Calculated properties

We ran HISS on SSe3Sn3 (#11) (remark: doubtful: the gap is so narrow that the bands may be crossed or inverted) and found that its theoretical smallest direct gap is 0.384 eV.
When Pt5Zn (P4/mmm) is calculated with optB88-vdW, the density of states within about 0.2 eV of the Fermi level is 1.251 states/eV per atom.
We ran DFT (r2SCAN) on a tellurium dopant on a gallium site in GaN (gallium nitride) (substitution level 1/18) and found that its lattice constant a is 3.204 Å, its lattice constant c is 5.283 Å, its mean distance from the doped site to its 4 nearest neighbours is 2.259 Å and its change in volume per atom is 3.280 %.
We ran rev-vdW-DF2 on HfS2Se4SnZr (#8) (remark: doubtful: the gap is so narrow that the bands may be inverted) and found that its hole mass (harmonic mean over directions) is 0.265 m_e.
When a mercury dopant on a zinc site in LaPdZn (#62) (substitution level 1/8) is calculated with DFT (r2SCAN), the density of states within about 0.4 eV of the Fermi level is 0.639 states/eV per atom.
We ran DFT (r2SCAN) on a germanium dopant on an aluminum site in Al12V (#204) (substitution level 1/24) and found that its substitution energy is 0.1 eV.
When Ta4PdIr11 (Ama2) (far pair) is calculated with hybrid DFT (HSE06), the density of states within about 0.4 eV of the Fermi level is 0.271 states/eV per atom.
We ran hybrid DFT (HSE06) on trigonal ErK3O8V2 (remark: doubtful) and found that its theoretical widest gap near the Fermi level is 5.067 eV.
We ran PET-OMAD-S (machine-learned potential) on GePtZr(010) (#62) (film thickness 5.9 Å) and found that its surface energy is 2.1 J/m².
When a neutral K vacancy in RbKCaH4 (I4mm) (35-atom cell) is calculated with DSH, the theoretical widest gap near the Fermi level is 4.421 eV, the theoretical gap between filled and empty levels is 1.256 eV, the net spin moment of the cell is 1 μB and the largest spin moment on one atom is 0.357 μB.
We ran HISS on HfTi3CN2 (P1) and found that its theoretical band gap is 0.0 eV.
We ran DFT (PBEsol) on Al2AsGa4Sb5 (#5) and found that its electron effective mass is 0.03 electron masses.
When the neutral oxygen vacancy (next to 6 Mg) in Mg3O4V (#221) (32-atom simulation cell) is calculated with DFT (r2SCAN), the mean outward shift of the defect site's first shell of neighbours is 0.016 Å and the largest shift of a host atom is 0.021 Å.
When an iron dopant on a gold site in AlAu (#62) (12.5% Fe doping) is calculated with DFT (PBEsol) (remark: doubtful), the net spin moment of the cell is 1.168 μB.
We ran DFT (r2SCAN) on niobium gallium carbide MAX phase and found that its density of states within about 0.4 eV of the Fermi level is 0.397 states/eV per atom.
When the neutral cobalt vacancy (site 2 of 2) in AlCo6Ta (#187) (relative to the pure elements, supercell of 24 atoms) is calculated with hybrid DFT (HSE06) (remark: doubtful: it includes the strain energy of another functional's geometry), the formation energy is 0.4 eV.
We ran DFT-LDA on CoHfMoTi(110) (#216) (film thickness 8.8 Å) and found that its density of states within about 0.2 eV of the Fermi level is 1.202 states/eV per atom.
We ran hybrid DFT (HSE06) on AlBCu2Se4(100) (#82) (film thickness 5.4 Å) (remark: doubtful: the cells may differ in a second way, such as a distortion that only some of them made, so their differences needn't come from the stated change) and found that its theoretical smallest direct gap is 2.110 eV.
We ran DD-RSH-CAM on a nitrogen dopant on an oxygen site (4-fold site) in Li2O4Rb2Th (#12) (substitution level 1/16) and found that its theoretical gap between filled and empty levels is 4.743 eV, its net spin moment of the cell is 1 μB and its largest spin moment on one atom is 0.752 μB.
When the (101) surface of YCoSb2 (P4/nmm) (7.8 Å film) is calculated with optB88-vdW, the theoretical band gap is 0.0 eV.
We ran DFT-LDA on P substituting for S in MoSCl3 (P-1) (1 in 8) (remark: doubtful: the moment doesn't fit the electron count, so bands are partly filled on this k-mesh) and found that its net spin moment of the cell is 6.009 μB and its largest spin moment on one atom is 0.901 μB.
We ran r²SCAN+D4 on a neutral Ga vacancy (site 2 of 4) in InGa4AlSb6 (Pm) (24-atom cell) and found that its theoretical widest gap near the Fermi level is 0.433 eV and its theoretical gap between filled and empty levels is 0.000 eV.
We ran DFT (PBEsol) on Al4Np(100) (#74) (film thickness 4.4 Å) (remark: not the ground state; doubtful) and found that its density of states within about 0.2 eV of the Fermi level is 1.984 states/eV per atom and its spin polarisation near the Fermi level is 63.90 %.
We ran r²SCAN+D3(BJ) on a chlorine dopant on a sulfur site in Ag2Bi2O2SSe (#99) (substitution level 1/4) and found that its lattice constant a is 3.976 Å, its lattice constant c is 9.294 Å, its mean distance from the doped site to its 4 nearest neighbours is 2.853 Å and its change in volume per atom is 1.429 %.
We ran DFT (PBEsol) on the (11-20) face of Rb2O (rubidium oxide) (#166) (film thickness 6.3 Å) (remark: doubtful: the cells may differ in a second way, such as a distortion that only some of them made, so their differences needn't come from the stated change) and found that its surface energy is 0.2 J/m².
We ran MACE-MPA-0 (machine-learned potential) on a neutral molybdenum-on-rhenium antisite (site 2 of 2) in a sheet of MoReS4 (relative to the pure elements, supercell of 36 atoms) and found that its formation energy is -1.2 eV.
When SrGa2B2O7 (R32) is calculated with DFT (r2SCAN), the lattice constant a is 4.939 Å and the lattice constant c is 24.95 Å.
When a neutral zirconium-on-titanium antisite (site 1 of 3) in N6NbTi3Zr2 (#6) (relative to the pure elements, supercell of 24 atoms) is calculated with r²SCAN+SOC (remark: doubtful: it includes the strain energy of another functional's geometry), the formation energy is 0.1 eV.
We ran hybrid DFT (HSE06) on AsFr3(0001) (#194) (film thickness 17.0 Å) and found that its density of states within about 0.2 eV of the Fermi level is 0.558 states/eV per atom.
When AsLaORh(100) (#129) (film thickness 8.2 Å) is calculated with DFT (PBEsol), the surface energy is 1.1 J/m².
When a cadmium dopant on a zinc site in OSrTeZn (#4) (substitution level 1/8) is calculated with MACE-MPA-0+D3(BJ) (machine-learned potential), the substitution energy is 0.3 eV.
When Ca2PdZn4Si3 (P-4m2) is calculated with DFT (PBEsol) (remark: doubtful: it relaxed to a cell whose proportions differ from the given one's by over 8%), the density of states within about 0.4 eV of the Fermi level is 0.315 states/eV per atom.